DFT results

ωB97X-D3(BJ) predicts that gaseous GaH2(OtBu) (name: (tert-butoxo)dihydridogallium) has a zero-point energy of 3.813 eV.
r2SCAN meta-GGA gives Mg on Si's site next to P on Si's site in β-Si3N4 [P63/m] (charge -1) a Bader charge of Si (mean over 2 atoms 3.3 Å from the defect's centre) of 3.08 e, a Bader charge of Si (mean over 2 atoms 3.4 Å from the defect's centre) of 3.08 e, a Bader charge of N (one atom 3.4 Å from the defect's centre) of -2.32 e, a Bader charge of Si (one atom 3.9 Å from the defect's centre) of 3.08 e, a Bader charge of Si (mean over 2 atoms 4.0 Å from the defect's centre) of 3.08 e and a Bader charge of Si (mean over 2 atoms 4.4 Å from the defect's centre) of 3.08 e.
RPBE//rev-vdW-DF2 gives the reaction SiH2OC(CH3)(CHC(CH3)(O))* → acac* + SiH2* on Ir(211) (acac: acetylacetonate) (remark: not checked against measurements; a pose with a barely broken bond is lower) a reaction energy (each species adsorbed separately) of -0.29 eV.
DFT (PBEsol) gives cobalt disilicide [Fm-3m] (fluorite-type structure, under a constant hydrostatic pressure of 8 GPa, in shear on (001) along [110], other stresses relaxed, stress and strain counted from the hydrostatic state) (remark: not checked against measurements; in r2SCAN an instability sets in before the peak) an ideal shear strength (first peak of the true stress) of 27.4 GPa and an engineering shear strain at the peak stress of 35 %.
r²SCAN-D4//ωB97X-D3(BJ) gives the gas-phase bond fission of SiOI2 yielding SiOI + I (remark: not checked against measurements) a bond dissociation energy at 0 K of 2.65 eV.
scalar-relativistic r²SCAN gives a pair of neutral P and V atoms in vacuum (state: lowest found, energy reference: free atoms) (remark: not checked against measurements; r2SCAN's free V atom has a configuration that isn't the lowest in CCSD(T)) an interaction energy (1.4 Å apart) of 9.201 eV, an interaction energy (1.5 Å apart) of 4.583 eV, an interaction energy (1.6 Å apart) of 1.397 eV, an interaction energy (1.8 Å apart) of -1.859 eV and an interaction energy (2 Å apart) of -2.835 eV.
r²SCAN+rVV10 predicts that one H2S molecule on free-standing monolayer h-BN with a triangular nine-atom hole (six B and three N) whose 9 rim atoms each carry one H (at the transition state for passing through) has a harmonic wavenumber of the guest with the sheet held still (highest mode) of 2684 cm-1, a harmonic wavenumber of the guest with the sheet held still (2nd highest mode) of 2680 cm-1, a harmonic wavenumber of the guest with the sheet held still (3rd highest mode) of 1189 cm-1, a harmonic wavenumber of the guest with the sheet held still (4th highest mode) of 348 cm-1, a harmonic wavenumber of the guest with the sheet held still (5th highest mode) of 305 cm-1 and a harmonic wavenumber of the guest with the sheet held still (6th highest mode) of 151 cm-1.
r²SCAN+rVV10 predicts that a slab model of the tetragonal HfO2 (001) surface (P42/nmc, free-standing, 6 cation layers) (Miller indices refer to a 3.6 × 3.6 × 5.2 Å cell, 1 O per 25 Å² cell on each surface replaced by 2 Cl each) (remark: not checked against measurements; the film left that phase as it relaxed, and what it became depends on the search; the k-mesh can miss a band edge) has an ionisation energy (face with the higher vacuum level) of 8.39 eV, an ionisation energy (face with the lower vacuum level) of 7.27 eV, an electron affinity (face with the higher vacuum level) of 5.04 eV, an electron affinity (face with the lower vacuum level) of 3.92 eV and a calculated band gap (counting any surface states) of 3.4 eV.
HSE06 ΔSCF on r²SCAN+rVV10 geometries predicts that a C atom (bonded to 3 H and N; one of 6 alike) of intact adsorbed ZrCp(NMe2)3 on bare a-InGaZnO4 surface (surface concentration Γ = 0.86 nm⁻²) (remark: its lab check passed, but had no case like this; one small patch, and a learned potential made the glass; at best metastable, as a reacted form is lower) has a core-level C 1s binding energy (from the vacuum level of the adsorbate-free surface, calibrated to one measured line) of 291.09 eV.
optB88-vdW//r²SCAN+rVV10 gives the reaction O-H* + RuO4 → O-RuO3(OH)* at a full inhibitor layer of trimethoxy(phenyl)silane (bound by SiPh(OMe)3 + H* → SiC8H11O2* + CH4O; 2.1 per nm²) on a-SiO2 (4.1 OH/nm²) (1.45 nm² supercell) (remark: not checked against measurements; one patch of a glass that a learned potential made; the slab has a lower form) a transition-state energy (relative to the separated reactants) of 0.85 eV, an activation barrier (from the adsorbed state) of 1.44 eV, a shift of the transition-state energy by the inhibitor (inhibited less uninhibited surface, each at its best site) of 0.32 eV and a reaction energy (from the separated reactants to the adsorbed products) of 0.65 eV.
r²SCAN with HSE06 band edges predicts that the Sb_Ge defect in ordered Ge0.25Si0.75 [P-4m2] (atomically ordered alloy, growth limit most favourable to defect formation, antimony and germanium chemical potentials of 0 and 0 eV, respectively, measured from the elements) (remark: not checked against measurements) has a formation energy with Fermi level at valence band top (charge +1) of 0.20 eV and a formation energy with Fermi level in mid gap of 0.66 eV.
RPBE on rescaled r²SCAN geometries gives Cl_i migration in zirconium nitride [Fm-3m] (in its equilibrium configuration Cl kicks out a host N atom and occupies its site) (remark: not checked against measurements; the small cell strains the interstitial, raising its energy; the small cell strains the saddle, raising its energy) a migration barrier for diffusion in three dimensions (without zero-point energy) of 1.96 eV and a migration barrier for diffusion in three dimensions (with zero-point energy from r2SCAN) of 1.95 eV.